Relaxed structures from a DFT study of interstitial O near the interface of amorphous HfO2 on amorphous InGa3Zn2O8

They can include metastable forms and reference structures, such as a clean host or a free molecule. Learned potentials proposed many of the starting structures, and made any amorphous part.

A periodic cell (Ga30Hf40In10O161Zn20, charge -1, net moment 1 μB), relaxed in r2SCAN:
261
Lattice="11 0 0 0 11 0 0 0 25.96" pbc="T T T"
O 6.266 8.39 0.01
Ga 0.822 4.858 0.198
O 0.564 1.322 0.37
Ga 1.789 9.36 0.558
O 4.261 10.971 0.647
O 4.492 5.746 0.708
O 0.547 8.028 0.81
O 3.422 8.452 0.908
Zn 4.718 1.881 0.96
O 10.245 5.856 0.951
In 9.703 2.415 1.102
O 7.68 9.955 1.332
O 1.813 5.509 1.672
O 7.162 5.887 1.714
Zn 7.252 0.843 1.758
Zn 7.055 7.991 1.808
In 9.744 9.847 1.884
O 0.974 10.359 1.934
Zn 5.683 4.572 1.989
Ga 1.354 1.283 2.137
O 3.107 1.998 2.124
O 6.196 2.613 2.083
Ga 4.465 9.759 2.09
Ga 0.519 6.79 2.285
O 0.546 3.028 2.366
O 9.021 7.795 2.36
O 8.898 3.773 2.505
Ga 8.9 5.662 2.524
In 3.461 6.717 2.474
O 9.243 0.895 2.571
Zn 2.587 3.807 2.656
O 5.204 8.057 2.833
O 5.755 0.038 2.967
O 1.715 7.87 3.186
O 4.245 4.773 3.295
O 3.295 10.212 3.439
Zn 7.489 3.03 3.507
O 10.599 5.801 3.553
Zn 4.065 1.023 3.693
Ga 1.463 9.697 3.752
Ga 0.124 4.056 3.883
O 10.318 9.643 4.011
O 1.13 0.779 4.069
O 8.212 6.028 4.316
O 1.87 4.242 4.523
In 9.056 7.958 4.534
Ga 6.636 10.575 4.505
In 10.018 0.782 4.635
O 3.552 6.719 4.749
Ga 5.466 7.748 4.675
O 7.067 8.807 4.655
O 10.198 2.954 5.046
O 3.724 2.237 5.086
O 6.713 3.503 5.111
Ga 3.537 4.814 5.116
O 8.019 0.574 5.252
Ga 7.314 5.129 5.617
O 1.653 9.289 5.587
O 5.979 6.364 5.742
O 5.56 0.166 5.889
In 1.987 1.42 5.942
Ga 2.753 7.896 5.902
Zn 5.237 2.705 6.162
O 4.558 8.566 6.221
O 9.722 7.971 6.502
O 10.957 0.42 6.618
Zn 0.076 9.367 6.731
Ga 10.529 3.429 6.797
O 4.223 4.397 6.796
Ga 7.199 0.491 6.994
O 10.644 5.231 7.03
O 1.251 2.89 7.232
Ga 4.588 10.156 7.226
O 3.081 0.283 7.34
O 8.05 5.117 7.336
O 2.111 7.177 7.438
Zn 5.796 7.3 7.366
O 6.487 2.133 7.581
Ga 9.289 6.538 7.585
O 9.434 2.438 7.881
O 8.604 10.645 7.959
Zn 1.072 5.685 8.127
O 6.188 10.306 8.206
Ga 10.086 0.692 8.303
O 7.471 7.553 8.366
In 7.797 3.448 8.732
Ga 4.282 4.615 8.698
O 0.536 9.803 8.657
O 4.699 6.599 8.808
O 3.64 9.218 8.781
Ga 2.307 10.485 8.84
Zn 1.747 2.689 9.016
Ga 3.034 7.446 9.044
Ga 7.702 9.313 8.977
Zn 5.526 1.499 9.137
O 3.835 2.836 9.141
O 10.36 6.762 9.177
O 2.491 5.396 9.422
O 6.096 4.511 9.57
O 1.903 0.857 9.982
Ga 0.022 8.588 10.013
In 6.429 6.567 10.125
O 10.047 0.925 10.174
O 7.234 1.799 10.198
O 9.208 9.039 10.192
O 4.548 0.442 10.327
O 1.797 7.896 10.352
O 8.912 4.081 10.568
Ga 9.602 5.817 10.627
O 0.996 3.339 10.66
O 6.631 8.997 10.653
In 3.414 2.025 11.101
Ga 8.496 0.762 11.165
Ga 1.844 4.935 11.232
O 8.173 6.729 11.248
Zn 0.58 0.365 11.302
Ga 5.253 10.092 11.269
Zn 7.227 3.304 11.626
O 3.473 4.091 11.633
O 0.12 5.697 11.622
O 5.172 6.688 11.791
Ga 8.22 8.593 11.805
O 0.554 9.458 11.806
In 10.321 3.117 12.057
Ga 2.137 8.389 12.195
O 3.891 9.188 12.25
O 8.643 10.375 12.421
Ga 4.703 5.082 12.466
O 8.328 1.957 12.599
O 2.228 6.553 12.784
O 5.898 10.909 12.809
O 0.224 1.404 12.874
O 6.096 3.997 12.94
O 3.115 1.226 12.953
Zn 5.589 7.893 13.227
O 1.246 3.952 13.329
O 10.113 7.688 13.4
Zn 10.343 9.751 13.429
O 7.451 8.14 13.458
O 9.697 4.415 13.643
Hf 0.205 5.808 13.712
Zn 4.036 10.574 13.716
Hf 1.74 2.19 14.043
Hf 7.27 0.711 14.109
O 2.046 8.625 14.203
O 4.282 5.365 14.294
Zn 8.7 7.386 14.669
Hf 3.121 6.99 14.769
O 5.793 2.051 14.863
Hf 5.59 4.031 15.047
O 4.856 8.068 14.965
O 0.134 10.489 15.013
O 8.619 2.247 15.249
O 8.512 10.638 15.157
O 1.538 5.787 15.281
O 5.8 10.627 15.439
O 3.079 10.887 15.413
O 3.188 2.771 15.515
O 7.218 5.097 15.455
O 9.98 6.099 15.512
Hf 9.044 4.165 15.656
O 0.658 1.946 15.754
Hf 1.54 9.543 16.044
Hf 9.871 0.82 16.054
Hf 4.535 1.107 16.197
O 7.808 7.778 16.282
Hf 6.084 8.927 16.529
O 2.596 7.698 16.657
O 10.918 8.159 16.752
O 10.891 4.126 16.868
Hf 0.632 6.282 17.037
Hf 1.797 3.03 17.139
O 5.397 4.012 17.051
O 5.344 7.228 17.54
O 8.4 4.376 17.593
O 10.038 10.434 17.578
O 5.904 1.26 17.684
Hf 6.793 5.718 17.763
Hf 9.11 8.551 17.787
O 2.164 10.166 17.847
O 3.437 1.934 17.913
O 9.482 1.883 17.859
O 7.425 9.721 17.95
O 2.086 4.899 17.981
O 4.883 9.747 18.035
Hf 3.572 8.152 18.463
O 0.986 1.882 18.613
O 8.152 6.899 18.728
Hf 5.257 2.921 18.827
Hf 9.984 3.701 18.799
O 10.671 5.801 18.822
O 1.566 7.586 19.026
Hf 2.599 0.536 19.322
Hf 10.008 0.511 19.264
Hf 6.351 10.983 19.27
O 5.991 4.881 19.388
O 10.057 8.454 19.58
O 3.751 6.522 19.69
O 6.874 2.167 19.836
Hf 1.71 5.685 19.911
O 4.569 0.975 20.022
O 3.161 9.482 20.133
O 8.758 4.552 20.154
O 0.712 10.828 20.161
O 8.312 10.858 20.157
O 0.632 3.986 20.305
O 4.134 3.487 20.425
Hf 9.395 6.502 20.419
O 9.763 2.178 20.481
Hf 0.889 8.82 20.561
O 6.099 9.776 20.981
O 2.3 1.669 21.153
Hf 4.696 5.362 21.157
Hf 7.644 3.276 21.316
O 0.341 6.804 21.267
O 8.038 7.705 21.345
Hf 0.498 2.385 21.518
O 2.597 5.6 21.734
Hf 8.072 9.65 21.832
Hf 4.31 9.07 21.875
Hf 4.169 2.036 21.99
O 6.595 4.913 21.952
O 5.258 7.206 22.016
O 10.244 9.509 21.951
O 2.228 8.444 22.172
O 9.071 5.645 22.413
O 6.195 2.167 22.515
O 4.166 10.988 22.522
O 4.201 3.999 22.889
Hf 7.2 6.673 22.932
O 8.672 2.815 23.002
O 0.429 3.522 23.137
Hf 1.58 6.756 23.076
O 0.38 0.967 23.224
O 7.197 8.704 23.519
O 8.641 10.777 23.514
Hf 10.637 10.181 23.768
Hf 9.589 4.426 23.922
O 3.122 1.736 24.035
O 0.274 8.214 23.964
O 4.246 8.943 24.013
Hf 7.067 2.203 24.417
O 3.073 6.378 24.391
O 0.273 5.806 24.521
O 5.771 5.979 24.457
Hf 3.88 10.884 24.558
O 6.036 0.314 24.682
Hf 1.213 2.198 24.662
O 8.491 6.514 24.69
Hf 4.096 4.492 24.774
O 1.878 10.299 24.953
O 7.968 3.932 25.1
Hf 7.468 9.973 25.168
O 5.369 3.009 25.392
Hf 10.162 7.384 25.413
Hf 4.605 7.473 25.352
O 10.629 3.505 25.538
O 2.284 3.842 25.466
O 9.58 9.425 25.534
Zn 7.17 5.52 25.812
O 8.172 1.265 25.906

A periodic cell (Ga30Hf40In10O161Zn20, charge -1, net moment 1 μB), relaxed in r2SCAN:
261
Lattice="11 0 0 0 11 0 0 0 25.96" pbc="T T T"
O 6.243 8.414 0.02
Ga 0.84 4.856 0.185
O 0.599 1.333 0.391
Ga 1.783 9.377 0.554
O 4.221 10.99 0.648
O 4.487 5.75 0.729
O 0.492 8.087 0.829
O 10.253 5.859 0.938
O 3.411 8.461 0.91
Zn 4.73 1.885 0.976
In 9.733 2.43 1.109
O 7.704 9.963 1.315
Zn 7.273 0.864 1.703
O 1.81 5.523 1.661
O 7.158 5.886 1.709
Zn 7.058 7.99 1.792
In 9.771 9.835 1.854
O 1.012 10.378 1.948
Zn 5.674 4.591 2.027
O 6.201 2.638 2.092
Ga 4.457 9.773 2.079
Ga 1.384 1.295 2.154
O 3.136 2.018 2.174
Ga 0.504 6.797 2.265
O 0.569 3.038 2.375
O 9.009 7.796 2.355
O 9.271 0.892 2.537
O 8.907 3.776 2.518
Ga 8.89 5.668 2.52
In 3.445 6.75 2.479
Zn 2.603 3.832 2.68
O 5.199 8.072 2.847
O 5.761 0.054 2.901
O 1.704 7.875 3.158
O 4.23 4.854 3.34
Zn 7.509 2.999 3.528
O 10.587 5.819 3.547
O 3.323 10.192 3.475
Zn 4.066 1.014 3.732
Ga 1.477 9.684 3.753
Ga 0.129 4.08 3.874
O 10.306 9.654 3.992
O 1.141 0.767 4.084
O 8.189 6.06 4.297
Ga 6.72 10.611 4.388
O 1.869 4.283 4.526
In 9.062 7.968 4.523
In 10.039 0.802 4.597
Ga 5.445 7.812 4.69
O 7.068 8.848 4.671
O 3.478 6.813 4.828
O 10.215 2.973 5.031
O 8.015 0.713 5.141
O 6.634 3.558 5.061
Ga 3.481 4.943 5.144
O 3.662 2.131 5.188
Ga 7.27 5.166 5.575
O 1.615 9.286 5.594
O 5.611 0.235 5.74
O 5.922 6.39 5.715
In 1.933 1.327 6.01
Zn 5.156 2.832 6.147
Ga 2.725 7.942 6.053
O 4.541 8.606 6.293
O 9.719 7.981 6.492
O 10.923 0.416 6.628
Ga 10.531 3.486 6.774
O 4.151 4.482 6.81
Zn 0.046 9.38 6.752
Ga 7.18 0.632 6.898
O 10.679 5.277 7.036
Ga 4.67 10.297 7.01
O 1.21 2.845 7.245
O 8.059 5.121 7.257
O 3.063 0.072 7.376
Zn 5.68 7.232 7.385
O 6.411 2.201 7.531
Ga 9.241 6.559 7.571
O 2.112 7.356 7.663
O 9.348 2.489 7.767
O 8.524 10.689 7.813
Zn 1.012 5.82 8.228
O 7.43 7.547 8.234
O 6.097 10.405 8.161
Ga 9.966 0.779 8.25
O 0.584 9.73 8.65
In 7.757 3.522 8.688
Ga 4.246 4.658 8.731
Ga 7.624 9.324 8.81
O 4.608 6.636 8.868
Ga 2.325 10.374 8.93
Zn 1.757 2.685 9.003
Zn 5.464 1.63 9.15
O 3.796 2.874 9.131
O 10.316 6.746 9.173
Ga 2.934 7.395 9.382
O 6.063 4.59 9.486
O 2.439 5.42 9.539
O 3.633 9.172 9.46
O 1.898 0.818 9.936
Ga 10.894 8.625 9.977
O 9.099 9.061 10
O 9.878 0.974 10.098
O 7.155 2.021 10.145
In 6.414 6.605 10.11
O 6.551 8.934 10.449
O 4.631 0.575 10.451
O 8.903 4.099 10.497
Ga 9.626 5.797 10.648
O 1.484 7.754 10.571
O 1.195 3.159 10.775
Ga 4.936 9.84 10.794
Zn 0.456 0.412 11.129
Ga 8.23 0.867 11.135
In 3.312 2.016 11.15
O 8.201 6.759 11.178
Ga 1.902 4.857 11.364
Ga 8.136 8.655 11.637
Zn 7.328 3.444 11.651
O 3.575 4.05 11.678
O 0.05 5.322 11.682
O 5.211 6.656 11.811
O 0.262 9.567 11.778
In 10.35 3.08 12.057
O 8.68 10.395 12.198
O 6.616 0.201 12.318
O 4.357 9.216 12.38
Ga 4.808 5.059 12.496
Ga 1.208 8.066 12.485
O 8.467 2.069 12.559
O 2.14 6.359 12.826
O 0.164 1.262 12.877
O 3.049 1.054 12.955
O 6.218 4.024 13.035
Zn 5.707 8.035 13.184
O 7.587 8.2 13.33
O 1.31 3.744 13.394
O 10.597 7.441 13.357
Zn 10.251 10.416 13.393
Zn 3.498 10.25 13.655
O 9.704 4.245 13.773
Hf 0.25 5.553 13.842
Hf 1.726 1.991 14.114
O 2.107 8.643 14.1
Hf 7.303 0.862 14.15
O 4.28 5.3 14.312
Zn 8.935 7.532 14.529
Hf 3.163 6.958 14.712
O 5.729 2.047 14.864
O 8.71 10.713 14.902
O 4.911 7.967 14.968
Hf 5.588 4.024 15.11
O 0.246 10.538 15.052
O 5.951 10.615 15.306
O 8.532 2.233 15.35
O 1.643 5.71 15.356
O 3.164 2.629 15.535
O 3.077 10.773 15.472
O 7.198 5.094 15.606
O 10.045 6.006 15.582
Hf 9.029 4.175 15.749
O 0.612 1.943 15.816
Hf 9.896 0.839 16.103
Hf 1.496 9.463 16.137
Hf 4.555 0.971 16.182
O 7.935 7.92 16.156
Hf 6.136 8.88 16.432
O 2.675 7.704 16.613
O 10.951 8.105 16.762
O 10.912 4.064 16.956
Hf 0.626 6.197 17.049
O 5.345 4.012 17.107
Hf 1.822 2.983 17.169
O 5.442 7.227 17.577
O 10.033 10.399 17.555
O 5.936 1.242 17.653
O 8.409 4.313 17.7
Hf 6.796 5.644 17.821
Hf 9.093 8.515 17.759
O 9.496 1.841 17.903
O 3.456 1.855 17.916
O 7.416 9.69 17.946
O 4.847 9.78 17.86
O 2.084 10.126 17.896
O 2.119 4.838 18.009
Hf 3.637 8.118 18.431
O 1.011 1.836 18.646
O 8.191 6.863 18.697
Hf 5.249 2.86 18.836
Hf 10.024 3.655 18.86
O 10.711 5.761 18.87
O 1.625 7.541 19.011
Hf 6.382 10.965 19.24
Hf 10.038 0.45 19.279
Hf 2.628 0.5 19.339
O 6.05 4.786 19.459
O 10.094 8.431 19.568
O 3.804 6.469 19.669
O 6.89 2.115 19.827
Hf 1.751 5.645 19.912
O 4.598 0.95 20.015
O 3.236 9.445 20.096
O 8.325 10.828 20.143
O 8.821 4.533 20.24
O 0.738 10.796 20.205
O 0.68 3.944 20.339
O 4.132 3.458 20.436
Hf 9.427 6.5 20.434
O 9.803 2.119 20.486
Hf 0.918 8.779 20.521
O 6.105 9.745 20.934
O 2.331 1.611 21.162
Hf 4.715 5.337 21.175
Hf 7.616 3.267 21.297
O 0.37 6.79 21.27
O 8.029 7.687 21.33
Hf 0.528 2.327 21.52
O 2.63 5.599 21.742
Hf 8.069 9.633 21.816
Hf 4.338 9.051 21.866
O 10.227 9.476 21.943
Hf 4.183 2.017 22.003
O 6.613 4.904 21.996
O 5.264 7.187 22.019
O 2.253 8.441 22.145
O 6.202 2.15 22.517
O 9.104 5.702 22.471
O 4.208 10.969 22.524
O 4.214 3.983 22.901
Hf 7.209 6.676 22.948
O 8.681 2.807 22.962
O 0.451 3.487 23.135
Hf 1.602 6.763 23.07
O 0.387 0.949 23.234
O 7.153 8.717 23.493
O 8.631 10.772 23.494
Hf 10.631 10.164 23.745
Hf 9.632 4.383 23.879
O 3.138 1.721 24.023
O 0.307 8.214 23.962
O 4.237 8.927 24.016
Hf 7.079 2.211 24.411
O 3.073 6.366 24.405
O 0.284 5.798 24.509
O 5.767 5.977 24.471
Hf 3.889 10.868 24.555
O 6.045 0.32 24.71
Hf 1.236 2.177 24.669
O 8.446 6.615 24.732
Hf 4.111 4.488 24.782
O 1.881 10.308 24.947
O 7.989 3.956 25.051
Hf 7.471 9.959 25.149
O 5.388 3.01 25.398
Hf 10.169 7.374 25.392
Hf 4.6 7.465 25.36
O 10.646 3.502 25.533
O 2.301 3.826 25.471
O 9.58 9.428 25.5
Zn 7.185 5.514 25.81
O 8.2 1.3 25.893

A periodic cell (Ga30Hf40In10O161Zn20, net moment 2 μB), relaxed in r2SCAN:
261
Lattice="11 0 0 0 11 0 0 0 25.96" pbc="T T T"
O 6.261 8.408 0.021
Ga 0.843 4.853 0.193
O 0.597 1.333 0.389
Ga 1.788 9.372 0.553
O 4.227 10.992 0.649
O 4.499 5.749 0.731
O 0.493 8.086 0.835
O 10.256 5.856 0.95
O 3.42 8.46 0.908
Zn 4.733 1.888 0.978
In 9.729 2.432 1.107
O 7.696 9.965 1.322
Zn 7.266 0.865 1.698
O 1.818 5.523 1.667
O 7.166 5.882 1.712
Zn 7.067 7.982 1.786
In 9.78 9.833 1.847
O 1.021 10.379 1.946
Zn 5.69 4.583 2.047
Ga 1.386 1.299 2.147
O 6.21 2.629 2.107
Ga 4.463 9.773 2.076
O 3.139 2.022 2.174
Ga 0.513 6.794 2.27
O 9.004 7.801 2.348
O 0.573 3.043 2.375
O 9.279 0.883 2.522
O 8.902 3.761 2.533
Ga 8.896 5.652 2.524
In 3.457 6.753 2.474
Zn 2.609 3.836 2.684
O 5.213 8.076 2.845
O 5.764 0.057 2.903
O 1.712 7.876 3.16
O 4.236 4.858 3.347
O 3.334 10.189 3.478
Zn 7.529 2.949 3.564
O 10.591 5.821 3.553
Zn 4.067 1.017 3.72
Ga 1.488 9.686 3.747
Ga 0.139 4.081 3.878
O 10.305 9.654 3.993
O 1.147 0.768 4.079
O 8.195 6.06 4.298
Ga 6.735 10.617 4.38
O 1.878 4.28 4.537
In 9.067 7.966 4.518
In 10.047 0.802 4.581
Ga 5.455 7.825 4.688
O 7.081 8.858 4.679
O 3.485 6.83 4.827
O 10.222 2.971 5.029
O 8.005 0.787 5.088
O 6.632 3.56 5.074
Ga 3.484 4.966 5.146
O 3.673 2.106 5.199
Ga 7.271 5.17 5.572
O 1.621 9.301 5.592
O 5.918 6.391 5.703
O 5.649 0.222 5.762
In 1.933 1.319 6.006
Ga 2.731 7.959 6.049
Zn 5.14 2.858 6.148
O 4.551 8.615 6.303
O 9.718 7.976 6.493
O 10.911 0.411 6.62
Zn 0.042 9.379 6.733
Ga 10.526 3.471 6.775
O 4.141 4.497 6.821
Ga 7.191 0.697 6.862
O 10.671 5.262 7.046
Ga 4.683 10.304 7.025
O 1.201 2.828 7.252
O 8.044 5.134 7.267
O 3.068 0.075 7.378
Zn 5.655 7.21 7.377
O 6.393 2.228 7.541
Ga 9.247 6.553 7.564
O 2.115 7.357 7.656
O 9.321 2.479 7.753
O 8.492 10.695 7.758
Ga 9.944 0.768 8.233
Zn 1.024 5.81 8.205
O 7.4 7.561 8.229
O 6.059 10.462 8.234
O 0.584 9.723 8.636
In 7.75 3.532 8.692
Ga 4.242 4.647 8.744
Ga 7.593 9.343 8.776
O 4.603 6.634 8.882
Ga 2.316 10.371 8.917
Zn 1.765 2.668 9.003
Zn 5.474 1.584 9.149
O 3.808 2.853 9.136
O 10.308 6.747 9.177
Ga 2.93 7.395 9.374
O 6.061 4.594 9.511
O 2.437 5.408 9.527
O 3.629 9.177 9.468
O 1.91 0.807 9.944
O 9.092 9.078 9.944
Ga 10.893 8.615 9.954
O 9.864 0.95 10.083
O 7.157 2.01 10.143
In 6.419 6.612 10.094
O 4.662 0.598 10.516
O 8.894 4.102 10.501
O 6.55 8.928 10.454
O 1.484 7.742 10.562
Ga 9.633 5.791 10.65
O 1.208 3.154 10.779
Ga 4.934 9.842 10.773
Zn 0.451 0.399 11.112
Ga 8.23 0.851 11.139
In 3.304 2.025 11.164
O 8.212 6.776 11.183
Ga 1.904 4.863 11.353
Ga 8.159 8.667 11.575
Zn 7.324 3.433 11.652
O 3.583 4.069 11.664
O 0.053 5.312 11.683
O 5.241 6.662 11.825
O 0.246 9.549 11.755
In 10.359 3.073 12.067
O 8.695 10.36 12.199
O 6.642 0.181 12.319
O 4.376 9.227 12.381
Ga 4.815 5.057 12.506
Ga 1.204 8.06 12.475
O 8.473 2.058 12.554
O 2.137 6.356 12.822
O 0.168 1.248 12.863
O 3.05 1.044 12.962
O 6.219 4.017 13.04
Zn 5.702 8.034 13.157
O 7.598 8.143 13.291
O 1.308 3.727 13.404
O 10.594 7.436 13.358
Zn 10.26 10.421 13.39
Zn 3.492 10.246 13.657
O 9.704 4.24 13.773
Hf 0.257 5.538 13.845
Hf 1.722 1.971 14.13
O 2.112 8.65 14.079
Hf 7.286 0.878 14.163
O 4.279 5.306 14.312
Zn 9.001 7.557 14.566
Hf 3.161 6.966 14.711
O 5.713 2.052 14.878
O 4.924 7.97 14.94
O 8.695 10.717 14.89
O 0.236 10.539 15.049
Hf 5.58 4.029 15.125
O 8.517 2.235 15.347
O 5.94 10.616 15.296
O 1.642 5.72 15.357
O 3.151 2.625 15.542
O 3.059 10.779 15.465
O 7.191 5.101 15.608
O 10.041 6.006 15.576
O 0.597 1.941 15.822
Hf 9.02 4.176 15.752
Hf 9.883 0.838 16.105
O 7.95 7.972 16.12
Hf 1.486 9.466 16.146
Hf 4.543 0.968 16.196
Hf 6.125 8.887 16.438
O 2.681 7.722 16.602
O 10.942 8.105 16.755
O 10.905 4.072 16.95
O 5.335 4.013 17.114
Hf 0.624 6.198 17.058
Hf 1.812 2.983 17.176
O 5.442 7.227 17.564
O 10.024 10.402 17.554
O 5.93 1.239 17.656
O 8.4 4.309 17.697
Hf 6.787 5.635 17.834
Hf 9.087 8.522 17.767
O 4.826 9.785 17.838
O 9.49 1.845 17.898
O 3.447 1.857 17.923
O 2.065 10.143 17.893
O 2.114 4.841 18.008
O 7.399 9.683 17.954
Hf 3.634 8.115 18.434
O 0.997 1.84 18.651
O 8.187 6.866 18.68
Hf 5.241 2.857 18.846
Hf 10.019 3.657 18.862
O 10.704 5.761 18.869
O 1.623 7.537 18.999
Hf 2.623 0.503 19.35
Hf 10.043 0.459 19.279
Hf 6.386 10.975 19.255
O 6.046 4.78 19.468
O 10.094 8.43 19.566
O 3.805 6.47 19.671
O 6.887 2.11 19.829
Hf 1.751 5.645 19.918
O 4.595 0.95 20.018
O 3.233 9.444 20.089
O 8.331 10.827 20.141
O 8.81 4.536 20.232
O 0.736 10.794 20.207
O 0.674 3.948 20.338
O 4.125 3.459 20.442
Hf 9.428 6.499 20.435
O 9.796 2.125 20.488
Hf 0.918 8.778 20.523
O 6.107 9.75 20.94
O 2.324 1.618 21.163
Hf 4.713 5.337 21.186
Hf 7.617 3.266 21.301
O 0.373 6.791 21.266
O 8.026 7.685 21.322
Hf 0.521 2.335 21.528
O 2.63 5.6 21.745
Hf 8.077 9.63 21.816
Hf 4.337 9.051 21.868
O 10.232 9.471 21.945
Hf 4.176 2.02 22.011
O 6.613 4.902 22
O 5.267 7.188 22.021
O 2.254 8.44 22.145
O 6.199 2.151 22.516
O 9.109 5.7 22.459
O 4.197 10.969 22.522
O 4.214 3.986 22.908
Hf 7.215 6.672 22.945
O 8.676 2.816 22.969
O 0.446 3.494 23.14
Hf 1.603 6.763 23.076
O 0.387 0.951 23.235
O 7.174 8.709 23.499
O 8.636 10.772 23.492
Hf 10.636 10.163 23.747
Hf 9.623 4.396 23.892
O 3.136 1.723 24.024
O 0.305 8.211 23.967
O 4.249 8.928 24.016
Hf 7.075 2.207 24.409
O 3.078 6.369 24.409
O 0.289 5.799 24.518
O 5.774 5.976 24.471
Hf 3.887 10.868 24.555
O 6.043 0.317 24.701
Hf 1.234 2.182 24.669
O 8.463 6.573 24.726
Hf 4.112 4.488 24.791
O 1.882 10.302 24.946
O 7.994 3.937 25.076
Hf 7.476 9.965 25.145
O 5.39 3.008 25.403
Hf 10.17 7.371 25.398
Hf 4.609 7.464 25.357
O 10.646 3.503 25.536
O 2.303 3.826 25.478
O 9.579 9.425 25.505
Zn 7.181 5.501 25.813
O 8.192 1.28 25.894
